GeSi2Sn (R3m), (11-20) facet, 8.1 Å thick hydrogen-passivated film / GGA-PBEsol / electron affinity: 3.53 eV
Cd3SeTe2 (P3m1), (11-20) facet, 4.5 Å thick film / GGA-PBE / electron affinity: 3.15 eV
rhodium sesquisulfide (Rh2S3), film with its surfaces parallel to the (0001) planes, ≈8 Å thick, Rh → Ir substitution at the outermost Rh sites / GGA-PBE / electron affinity: 5.11 eV
CaO6SrTi2 (I-42m), (100) facet, 8.1 Å thick film / GGA-PBEsol / electron affinity: 3.72 eV